Computed values

the gas-phase oxidative addition Ru(C2H5)Cp(CO) + HF → RuH(C2H5)CpF(CO) / transition-state theory with Eckart tunneling on PW6B95-D3(BJ)//ωB97X-D3(BJ) (remark: the same calculation in ωB97M-V missed its lab check on rates; part of the path wasn't followed, so the barrier may be higher; may be far slower at low pressure) / base-10 logarithm of the limiting high-pressure rate constant k∞ in cm³ molecule⁻¹ s⁻¹ at 100 °C: -25.6 / base-10 logarithm of the limiting high-pressure rate constant k∞ in cm³ molecule⁻¹ s⁻¹ at 200 °C: -22.9 / base-10 logarithm of the limiting high-pressure rate constant k∞ in cm³ molecule⁻¹ s⁻¹ at 300 °C: -21.1 / base-10 logarithm of the limiting high-pressure rate constant k∞ in cm³ molecule⁻¹ s⁻¹ at 400 °C: -19.9
intermediate species in the vapor-phase ligand exchange of RhH2F4 with AlH3 producing RhH3F3 and AlH2F, quartet, whose only reacting bonds are the old Rh-F and the new Al-F / ωB97X-D3(BJ) / r_Al–F (bond formed during the reaction): 1.77 angstrom / Mayer bond order of the Al–F bond formed in the reaction: 0.66
TaSi2 (No. 180), substitutional Sn impurity at the Si site (Sn_{Si}) / DFT (r2SCAN) / Sn Bader charge: -0.14 e / atomic magnetic moment of tin: 0 μ_B / relaxation volume: 9.4 Å^3 / shortest tin-silicon distance: 2.66 angstrom / shortest tin-tantalum distance: 2.70 angstrom
additional C atom in a-TaC, in one cell, at the highest saddle of the easiest endless path, with nearby atoms C 1.39, Ta 2.02, Ta 2.05, Ta 2.31 Å away, without zero-point energy / DFT (r2SCAN) (remark: not checked against measurements; exchange with the host's own atoms wasn't searched, and may be easier; for H in metallic glasses such barriers are mostly above the measured ones; a learned potential made the glass) / activation energy of permeation per atom, from diamond: 2.83 eV / activation energy for diffusion: 2.91 eV
alpha-Al2O3 (R-3c), La on Al's site next to interstitial O, charge -1, spin 1/2, about C1 symmetry, nucleus: Al with 6 O at 1.80 to 2.05 Å, 2.41 Å from the atom with the most spin / r2SCAN on HSE06 geometries (remark: this charge is never the stable one; the isotropic part lacks core polarization) / isotropic component of the aluminum-27 hyperfine interaction: -13.0 MHz / ²⁷Al anisotropic hyperfine constant b (A∥ = a + 2b): 0.92 MHz
CF3C(O)CHC(CF)O adsorbed on Al/Cu-terminated θ-CuAl2(101) / rev-vdW-DF2 / total net Bader charge summed over the adsorbate atoms: -2.51 e / ΔΦ_ads at an area of 1.88 nm² per adsorbate: 0.30 eV / top harmonic vibrational frequency of the adsorbed species: 3138 1/cm
single Ti adatom at a close-packed step on vicinal Nb(110) / RPBE (remark: the same calculation in r2SCAN+rVV10 missed its lab check on metal adatoms; functionals disagree on its spin; the slab's magnetism may be an artefact) / Ead at the lower side of the step edge (isolated-atom reference, negative = stable): -4.861 eV
Aurivillius-phase SrBi2Ta2O9 (Cmc21), P on Bi's site, with the pure elements as reservoirs / hybrid DFT (HSE06) (remark: not checked against measurements) / energy of defect formation with the Fermi level at the gap centre: -3.11 eV / preferred defect charge q with the electron chemical potential at mid-gap: 2 e / defect formation energy of the +2 charge state for EF at the valence band edge: -6.87 eV / defect formation energy of the 0 charge state for EF at the valence band edge: -1.05 eV
monoclinic HfO2 (P21/c), F on O's site next to Sc on Hf's site, charge -1, spin 1/2, on the O site with 3 Hf at a mean 2.08 Å, about C1 symmetry, nucleus: Hf with 7 O at 2.04 to 2.26 Å, 5.67 Å from the atom with the most spin / hybrid DFT (HSE06) / Voronoi atomic spin population ρ: 0.011 electrons / s-orbital spin population in the atom's PAW sphere: 0.001 electrons / integrated d spin density inside the atomic PAW sphere: 0.010 electrons
non-crystalline Si2N2O with functional groups at areal densities of 1.7 nm⁻² (NH2), 3.4 nm⁻² (OH) and 3.4 nm⁻² (NH), etch step (*NH)(*O)SiF2 + HF(g) + HF(g) → (*NH)SiF3 + *OH + HF(g) (HF breaking the Si-O back bond, with a second HF as the proton's relay; once the site has reacted with 1 HF), at the Si that starts bonded to F at 1.58, F at 1.60, O at 1.62 and N at 1.68 Å, whose 1.62 Å bond breaks, 1.18 nm² cell / HSE06-D3(BJ)//r2SCAN+rVV10 (remark: r2SCAN+rVV10 missed its lab check on barriers; a higher saddle may lie on the way; a proton is already shared or passed in the adsorbed state; its edge-sharing tetrahedra may be unusually reactive; one patch of a glass that a learned potential made; one site of one small amorphous model; the saddle covers only a later part of the step; the surface is metastable, as it has a lower form) / activation energy from the adsorbed state: 1.99 eV
elementary step *CH2OH → *CHOH + *H on the Si/Ti-terminated (131) facet of TiSi2 (C54 structure, a < b < c) / harmonic transition-state theory on optB88-vdW//rev-vdW-DF2 (remark: the same calculation in rev-vdW-DF2 missed its lab check on barriers) / log10 of the forward rate constant in s⁻¹ at 200 °C: 3.7 / log10 of the forward rate constant in s⁻¹ at 300 °C: 5.3 / log10 of the forward rate constant in s⁻¹ at 400 °C: 6.4 / log10 of the site-normalized backward rate constant in s⁻¹ at unit coverages, 300 °C: 7.1
N_O point defect close to the interface of amorphous HfO2 on amorphous In3GaZn2O8, 2.6 Å into the amorphous In3GaZn2O8 from interface 1, at a site bonded to 3 In + 1 Zn / hybrid DFT (HSE06) (remark: one site in one model) / net spin magnetic moment in charge state -1: 0.00 μ_B / d(N–Zn), shortest bond of the N atom, q = -1: 1.904 angstrom / intrinsic atomic orbital (IAO) partial charge of N in charge state -1: -1.16 e
uncovered (110) surface of GeO2 with the rutile structure, ordered monolayer of the thiol C4H10S (R-SH → RS* + H*, R = butyl, H* on a surface anion), 3.74 molecules per nm², 2 per cell / r2SCAN+rVV10 on rev-vdW-DF2 geometries (remark: not checked against measurements; sensitive to the slab's thickness) / reaction energy per molecule relative to the uncoated surface and gas-phase molecules (negative = favorable): -1.63 eV
Si (No. 227), interstitial Si at the perfect screw dislocation, Burgers vector 1/2⟨110⟩, line along ⟨110⟩, core structure: glide set, reconstructed with a double period, one defect per 15.4 Å of line / dielectric-dependent r2SCAN hybrid on r2SCAN geometries (remark: the same calculation in r2SCAN missed its lab check; may include the metastable core's own relaxation; the clean core has a lower form) / defect–dislocation binding energy at midgap EF, q = 0 at the core and q = +2 in the bulk, positive for attraction: 2.57 eV
PtAl2 (Fm-3m), fluorite-type structure, in uniaxial strain normal to (111), lateral lattice held / DFT (r2SCAN) / ΔV/V0 at 18% tensile strain: 18.0 % / ΔV/V0 at 21% tensile strain: 21.0 % / ΔV/V0 at 24% tensile strain: 24.0 %
tetragonal SrTiO3 (No. 140), substitutional Tc impurity at the Ti site (Tc_{Ti}), net spin 1 μB at charge +2 and 2 μB at charge +1 / DD-r2SCAN (remark: depends on the cell's size; may include a distortion of the host itself; from an extrapolated curve; such barriers missed their lab check, and real ones can be far lower) / classical thermal barrier for electron capture from the 1D configuration-coordinate model, starting charge state +2: 0.44 eV / classical hole trapping barrier from configuration-coordinate potential energy curves, defect charge +1 before capture: 0.13 eV
the reaction N2O* → NO* + N* on Ru(0001) precovered with 1.3 cod per nm², 1.59 nm² cell, cod: 1,5-cyclooctadiene / RPBE//rev-vdW-DF2 (remark: not checked against measurements) / ΔEr (each adsorbed species calculated separately): -2.26 eV
otherwise H-covered GaN(0001), strained by −3.0% in its plane, reaction NH3(g) + CH3* → NH2* + CH4(g) (exchange with a surface group; the molecule's H atom bonds to the surface group's C atom, and the rest of the molecule stays on the surface) at a surface Ga atom, H on three top atoms in four, a neighbouring Ga bears H, 0.99 nm² cell / transition-state theory on r2SCAN+rVV10 (remark: not checked against measurements) / log10 of the number of barrier crossings per second per free site from the gas at 1 Torr, 700 °C: 4.2 / log10 of the number of barrier crossings per second per free site from the gas at 1 Torr, 900 °C: 3.9 / log10 of the number of barrier crossings per second per free site from the gas at 1 Torr, 1100 °C: 3.7 / log10[k(700 °C)/s⁻¹], starting from the adsorbed state: 5.9 / log10[k(900 °C)/s⁻¹], starting from the adsorbed state: 7.2 / log10[k(1100 °C)/s⁻¹], starting from the adsorbed state: 8.0
a-In–Ga–Zn–O with cation ratio In:Ga:Zn = 1:3:6, O atom (bonded to 2 Ga and 2 Zn; 3.24 Å from the defect) at an O vacancy holding two H (charge +2; as one H on metal and a hydroxyl; the missing O was bonded to 4 Zn; nearest metals Zn at 1.8 Å, Zn at 2.1 Å, Zn at 2.7 Å, Zn at 2.9 Å and Ga at 3.5 Å) / HSE06 on r2SCAN geometries (remark: such values missed their lab check; a learned potential made the glass) / ¹⁷O quadrupole coupling C_Q (eQV_zz/h): 3.44 MHz
InF3 (01-12) surface, reaction In* + 3 F* + iPrOH(g) → In vacancy + InF2(OiPr)(g) + HF(g) at a top In atom (originally bonded to 6 F), 1.17 nm² cell / rev-vdW-DF2//r2SCAN+rVV10 (remark: r2SCAN+rVV10 missed its lab check on which materials etch) / overall reaction energy per atom removed: 4.41 eV
glassy In2O3, reaction In-O + H2 → In-H + H-O of one molecule with one In-O bond, at one 2.05 Å bond picked for a low product, with the attacked In bonded to 5 O, and the leaving O to 3 In at angles of 100° and 141° to the bond, in the product / r2SCAN+rVV10 (remark: a learned potential made the glass; other bonds change too; reducing the cations instead may be far more favourable; the attacked bond doesn't fully break) / net atomic charge on the attacked In (Bader): 1.76 e / Bader charge of the leaving oxygen: -1.33 e / Bader effective charge of the attacking H atom from the molecule: -0.36 e / net atomic charge of the transferred H from Bader analysis: 0.64 e
Sn-atom interstitial in amorphous SiCN:H film material with hydrogen concentration of 21 at.%, charge +4, Fermi level at mid-gap, mean over cells' lowest sites / PBEsol on r2SCAN geometries (remark: not checked against measurements; the glass is a bond-switching model; charge or spin leaves the guest in some cells; the guest binds to a flaw of the glass in some cells) / solution energy relative to bulk Sn: 4.70 eV / solution energy relative to an isolated Sn atom: 1.14 eV
Si(001)-(2×1), bare except at the reaction site, reaction SiH2Cl* → SiHCl* + H* (decomposition of an adsorbed fragment; the group's H moves to a surface Si atom that is three or more bonds from its site, and its Si atom bonds to a surface Si atom that is two bonds from its site) at the two atoms of one dimer (Ge-SiH2Cl and Ge-Cl), 2.36 nm² cell / RPBE//r2SCAN+rVV10 (remark: not checked against measurements; the reference surface relaxed to a lower form) / ΔE to the best-site product found: -0.82 eV
GaAs (No. 216), Au_Ga at the Ga core of the vacancy-type Frank partial dislocation, Burgers vector 1/3⟨111⟩, line along ⟨110⟩, fault plane (111), lowest core structure found, one defect per 16.0 Å of line / DFT (r2SCAN) (remark: this method missed its lab check in Si) / dislocation binding energy for a Fermi level 0.09 eV above the valence band maximum, positive if attractive: 1.94 eV / dislocation binding energy for a Fermi level 0.85 eV above the valence band maximum, positive if attractive: 1.26 eV
V_O with added N near the a-SiO2/a-InGaZnO4 interface, 2.2 Å into the amorphous InGaZnO4 from interface 2 / DFT (r2SCAN) (remark: one site in one model; the defect moves or rebonds away from this site; an unsure charge correction; a lower structure may be missing; includes a wider rearrangement of the stack; not checked against measurements) / detachment energy of nitrogen as a free atom, with the charge state staying at +2: 2.37 eV
glassy HfAl2O5, one triplet O2 molecule, at one cell's bottleneck, in a ring of 3 Al, 2 Hf and 5 O atoms, centred 1.55 Å from the nearest atom of the undisturbed glass, closest contact O to Al 2.09 Å / transition-state theory on r2SCAN+rVV10 (remark: not checked against measurements; a learned potential made the glass; bonds of the glass change; the search can miss sites where the gas takes an electron or reacts; for the intact gas, which may also react with the glass; the gas is partly an ion, which semilocal DFT favours; the barrier is only a lower bound for its path; a lower path may be missing; uncertain by an order of magnitude or more; a real film may be far more permeable) / base-10 logarithm of the gas permeability of that cell in mol/(m·s·Pa) at 25 °C in the dilute limit: -74.9 / base-10 logarithm of the gas permeability of that cell in mol/(m·s·Pa) at 200 °C in the dilute limit: -53.0 / base-10 logarithm of the gas permeability of that cell in mol/(m·s·Pa) at 400 °C in the dilute limit: -41.9
H-covered Rh(100) at a coverage of 7.0 H atoms/nm², starting from the clean surface, removal of one surface atom as Rh(g), 1.15 nm² cell / r2SCAN+rVV10 (remark: not checked against measurements; an upper bound; its electronic state is in doubt) / removal energy at the easiest site found, with any ligands taken from the surface: 6.56 eV
monoclinic ZrO2 (P21/c), N on O's site next to Ta on Zr's site, charge -1, spin 1/2, on the O site with 4 Zr at a mean 2.21 Å, about C1 symmetry, nucleus: Zr with 7 O at 2.05 to 2.29 Å, 3.48 Å from the atom with the most spin / hybrid DFT (HSE06) (remark: hardly checked against measurements for such a metal; the isotropic part lacks core polarization) / axial hyperfine parameter b of ⁹¹Zr (defined by A∥ = a + 2b): 0.54 MHz
a shorted capacitor of polar (Pca21) Hf0.5Zr0.5O2 (001) between Ir(111) electrodes, 8 cation planes thick, ordered alloy, fcc Ir strained to fit the film, abrupt single-domain model, polarization counted from cubic fluorite / RPBE on r2SCAN+rVV10 geometries (remark: the same calculation in r2SCAN+rVV10 missed its lab check; the electrode is strained by up to 6.7%; includes any change in the interface's bonding) / switching-induced shift of the electron injection barrier (P away from minus toward the electrode): -0.45 eV
periclase (MgO), Ti–F complex (Ti_{Mg}–F_{O}), charge +1, spin 1, about C4v symmetry, nucleus: O with 5 Mg at 2.09 to 2.14 Å and 1 Ti at 2.13 Å, 2.13 Å from the atom with the most spin, mean of 4 alike / hybrid DFT (HSE06) / isotropic part of the ¹⁷O hyperfine tensor: 1.04 MHz / electron–nuclear dipolar coupling constant T for ¹⁷O (A∥ = A_iso + 2T): -2.14 MHz / e²qQ/h for ¹⁷O: 0.38 MHz / asymmetry parameter η: 0.21 / Voronoi atomic spin population ρ: 0.035 electrons / spin-up minus spin-down p occupation in the atom's PAW sphere: 0.006 electrons
reaction Zr(CH3O)(MeCp)2(CH3)* + H* → Zr(CH3O)(MeCp)2* + CH4* on Si-terminated ZrSi2(021) (axes c < a < b) / harmonic transition-state theory on RPBE//rev-vdW-DF2 (remark: the saddle is only one stage's, and another may be higher; DFT didn't follow the whole path) / base-10 logarithm of the per-site forward rate constant in s⁻¹ at 200 °C and unit coverages: -0.9 / base-10 logarithm of the per-site forward rate constant in s⁻¹ at 300 °C and unit coverages: 1.7 / base-10 logarithm of the per-site forward rate constant in s⁻¹ at 400 °C and unit coverages: 3.5 / log10 of the site-normalized backward rate constant in s⁻¹ at unit coverages, 300 °C: -1.1
adsorbate-free Ir(111) surface, ordered monolayer of the phosphonic acid C12H27O3P (R-PO(OH)2 → RPO3* + H2, R = dodecyl), 4.49 molecules per nm², 2 per cell / optB88-vdW on rev-vdW-DF2 geometries (remark: not checked against measurements; noisy by about 0.05 eV) / WF of the uncoated surface: 5.77 eV